First-principles data

[r²SCAN+rVV10 shifted to the HSE06 gap] NaAcSe2 [I41/amd]: photon energy hν at the 1 per micron onset of direct absorption = 3.40 eV, calculated excess of the optical onset over the energy gap = 0.35 eV, photon energy hν at the 10 per micron onset of direct absorption = 3.63 eV, coefficient of direct absorption for 589 nm light = 0.00 per μm, photovoltaic efficiency limit of a 0.5 μm film from direct optical transitions = 1.7 %
[r²SCAN+U] Mn13FeSi2O22 [P-3m1]: DOS(E_F) = 0.19 per eV per atom
[r²SCAN] CaGaAl [P-6m2]: volume-normalized absorption cross section of a small nanosphere in water (400–700 nm) = 24 μm²/μm³, volume-normalized absorption cross section of a small nanosphere in water (700–1350 nm) = 3.7 μm²/μm³
[r²SCAN] Ca8Mg2Au [C2/m, #12]: ħω_p = 3.04 eV, rms Fermi velocity ⟨v_F²⟩^(1/2) = 3.40 ×10⁵ m/s, product of electrical resistivity ρ and carrier mean free path λ = 20.3 ×10⁻¹⁶ Ω m², ħω_p,min = 2.95 eV, largest principal plasma frequency = 3.17 eV, ρ × λ (best axis) = 19.3 ×10⁻¹⁶ Ω m²